Computed values

Q: What does r2SCAN+rVV10 give for SiMe3F adsorbed on bare monoclinic ZrO2(-111) (molecular adsorption, coverage 0.75 nm⁻²) (remark: at best metastable, as a reacted form is lower in r2SCAN+rVV10)?
A: The minimum F-Zr distance between adsorbate F and surface Zr is 2.34 Å, the largest change in d(Si–F) from the free to the adsorbed molecule is 0.053 Å and the largest change in d(Si–C) from the free to the adsorbed molecule is -0.011 Å.